Calculated properties

fergusonite TbNbO$_4$; r2SCAN; G-modulus: 63 GPa; Young's modulus E: 166 GPa